Computed values

- TiPtS2Se2 (space group P2/m): MACE-MPA-0+D3(BJ) (machine-learned potential) (remark: without LO-TO splitting) highest phonon wavenumber at q = 0 (without LO–TO splitting) 307 cm⁻¹
- HfGeSiN4 (space group Cm, monoclinic): PBE0@PBE theoretical electronic band gap 2.3 eV
- HfZrO4 (space group P-4m2, tetragonal), external pressure of 16 GPa: CHGNet 0.3.0 (machine-learned potential) volume 11 A^3/atom
- Hg2SeTe (space group P-4m2, tetragonal), ε_[001] = -1.5%, uniaxial: AM05 E(ε) − E(0) 0.488 meV atom⁻¹, uniaxial stress σ (positive in tension) -0.282 GPa